First-principles data

Formula & Symmetry & Functional & Remark & Energy relative to the P1 phase [meV per atom] \\
\hline
SiO2 & P6222 & SCAN & doubtful: it includes the strain energy of another functional's geometry & -37.46 \\